Calculated properties

At the r2SCAN shifted to the HSE06 gap level, zircon-type VEuO4 shows a refractive index at 589 nm (across c) of 1.94 and a refractive index at 589 nm (along c) of 2.13.
At the r2SCAN+rVV10 level, orthorhombic AlGaSr2Te5 (Cmc21) shows a distance to the next valence band of 0.01 eV.
According to r²SCAN, Al2O3 (C2/c) has a formation energy of -3.27 eV/atom. Measurements on Al2O3 (α, R-3c) find a formation enthalpy of -1675.7 kJ/mol.
At the r²SCAN level, monoclinic NiCu2O2 (C2/c) shows a mean Bader charge (Cu) of 0.57 e, a mean Bader charge (Ni) of 1.17 e and a mean Bader charge (O) of -1.16 e.
At the r²SCAN level, BaRh2B2 (Fddd) shows a field gradient Vzz (B) of 1.01 ×10²¹ V/m², a field gradient's asymmetry (B) of 0.86, a quadrupole coupling size (B) of 0.990 MHz and a highest NQR line (B) of 0.553 MHz.
According to r²SCAN, BaCeTcN4 (P21/m) has an electron effective mass of 1.90 m_e.
According to r2SCAN+rVV10, monoclinic C12H12Cl4N2O4 (C2/c) has a formation energy of -0.31 eV/atom.
At the r2SCAN+rVV10 level, orthorhombic Ba3AsN (Pnma) shows an electrons per atom (filled shells, Ba 5p) of 6.0, a band centre from the valence band top (filled shells, Ba 5p) of -13.47 eV, an electrons per atom (filled shells, As 4s) of 1.8, a band centre from the valence band top (filled shells, As 4s) of -9.64 eV, an electrons per atom (filled shells, As 4p) of 4.8 and a band centre from the valence band top (filled shells, As 4p) of -1.71 eV.
At the r2SCAN+SOC level, tetragonal HgCsBr2 (I-42m) shows a r2SCAN gap with the coupling of 0.91 eV.
According to r²SCAN, tetragonal Au8Ag4Ba (I4/mmm) has a reflectance (450 nm) of 51 %, a reflectance (550 nm) of 67 %, a reflectance (633 nm) of 73 % and a reflectance (650 nm) of 73 %.
According to r²SCAN, orthorhombic GaLi3Rb2O4 (Ibam) has a nearest neighbours (Ga–O) of 1.87 Å, a nearest neighbours (Li–O) of 1.96 Å and a nearest neighbours (Rb–O) of 3.10 Å.
At the r²SCAN level, tetragonal Au4Mg4Ba5 (I4/m) shows an interband ε2 (0.5 eV) of 63, an interband ε2 (0.75 eV) of 52, an interband ε2 (1 eV) of 35, an interband ε2 (1.25 eV) of 25, an interband ε2 (1.5 eV) of 22 and an interband ε2 (2 eV) of 11.
At the r2SCAN+rVV10 level, orthorhombic BiO4I (Pca21) shows a mean Bader charge (Bi) of 2.03 e, a mean Bader charge (I) of 2.73 e and a mean Bader charge (O) of -1.19 e.
At the r²SCAN level, PtSiS (Pbca) shows an electron density of states mass of 0.68 m_e, an effective density of conduction states at 300 K of 1.4e+19 per cm³, a distance to the next conduction band of 0.22 eV, a hole mass of 0.49 m_e, a hole density of states mass of 1.4 m_e and an effective density of valence states at 300 K of 4e+19 per cm³.
At the r2SCAN+U level, paramontroseite VO2 (Pnma) shows a hole mass (along b) of 1.4 m_e, a hole mass (along a) of 3.1 m_e and a hole mass (along c) of 11 m_e.
According to r²SCAN, MgNb4Pt5 (P4/mmm) has a states at the Fermi level per eV per atom of its element (Nb 4d) of 0.59 and a states at the Fermi level per eV per atom of its element (Pt 5d) of 0.23.
At the r2SCAN+rVV10 level, orthorhombic Sn2Ca2S5 (Cmc21) shows a hole mass (along b) of 1.7 m_e, a hole mass (along a) of 2.1 m_e and a hole mass (along c) of 3.6 m_e.
At the r2SCAN+U shifted to the HSE06 gap level, orthorhombic MnSbO4 (Pbcn) shows a refractive index at long wavelengths of 2.17, an electronic permittivity of 4.73, a refractive index at 589 nm of 2.35, a birefringence at long wavelengths of 0.096, a birefringence at 589 nm of 0.114 and an onset of direct absorption at 1 per μm of 2.48 eV.
At the r²SCAN level, Y2IrPdAl4 (Amm2) (remark: metallic, and in good metals electrons carry most of the heat) shows a bulk over shear modulus of 1.95, a longitudinal sound speed of 5.07 km/s, a transverse sound speed of 2.80 km/s, a mean sound speed of 3.12 km/s, a Debye temperature of 348 K and a minimum lattice thermal conductivity of 0.83 W/(m K).
At the r²SCAN level, hexagonal Ga3IrBa2 (P63/mmc) shows a nearest neighbours (Ga–Ga) of 2.62 Å, a nearest neighbours (Ir–Ga) of 2.64 Å and a nearest neighbours (Ba–Ga) of 3.28 Å.
At the r2SCAN+U level, Li2NiO2 (P-3m1) shows a gap slope with pressure of 11.4 meV/GPa, a computed gap slope with log volume of -1.45 eV, a computed least direct gap slope with log volume of -1.32 eV, a log moment slope with log volume of 0.01 and a hydrostatic bulk modulus of 127 GPa.
At the r2SCAN+rVV10 level, monoclinic Bi4PtNi (P2/m) shows a unscreened plasma energy of free electrons of 5.95 eV, a least unscreened plasma energy over polarisations of 5.03 eV, a lowest plasmon of 15.82 eV, a plasmonic quality −ε1/ε2 at 633 nm of 0.27, a sunlight absorbed by an opaque piece of 31 % and a daylight through a 10 nm film of 19 %.
According to r²SCAN, BaAlV2O8 (P-3m1) has a mean Bader basin volume (Ba) of 24.3 Å³, a mean Bader basin volume (Al) of 3.1 Å³, a mean Bader basin volume (V) of 7.7 Å³ and a mean Bader basin volume (O) of 16.6 Å³.
According to r2SCAN+rVV10, Sr2HgAsP (Cmc21) has a field gradient Vzz (As) of -16.9 ×10²¹ V/m², a field gradient's asymmetry (As) of 0.93, a quadrupole coupling size (As) of 127 MHz, a highest NQR line (As) of 72.0 MHz, a field gradient Vzz (P) of -7.39 ×10²¹ V/m² and a field gradient's asymmetry (P) of 0.61.
At the r²SCAN level, tetragonal Mn2WV (P4/mmm) shows a mean Bader basin volume (V) of 11.1 Å³, a mean Bader basin volume (W) of 16.9 Å³ and a mean Bader basin volume (Mn) of 12.8 Å³.
According to r²SCAN, tetragonal TcMg2Sc2 (I4/mmm) has a states at the Fermi level per eV per atom of its element (Sc 3d) of 0.58 and a states at the Fermi level per eV per atom of its element (Tc 4d) of 0.98.
According to r²SCAN, hexagonal GaCrNbC (P-6m2) has a volume of 13.1 Å³/atom.
According to r2SCAN+rVV10, trigonal Y3SbTe2 (P-3m1) has a mean Bader basin volume (Y) of 17.1 Å³, a mean Bader basin volume (Sb) of 41.4 Å³ and a mean Bader basin volume (Te) of 41.1 Å³.
At the r²SCAN level, LaIrGe2 (Immm) shows an interband ε2 (3 eV) of 13 and an interband ε2 (5 eV) of 12.
According to r²SCAN, Sc3Pd2Zn4 (C2/m) has a field gradient Vzz (Pd) of 4.84 ×10²¹ V/m², a field gradient's asymmetry (Pd) of 0.30, a quadrupole coupling size (Pd) of 77.3 MHz and a highest NQR line (Pd) of 22.8 MHz.
At the r2SCAN+U+rVV10 level, monoclinic MoFrBr6 (C2/c) shows a hole mass (along c) of 2.2 m_e, a hole mass (along b) of 2.4 m_e and a hole mass (normal to the bc plane) of 3.6 m_e.
According to r²SCAN, rhombohedral AlPd4MgSc2 (R-3m) has a mean interband ε2 from 800 to 2500 nm of 26.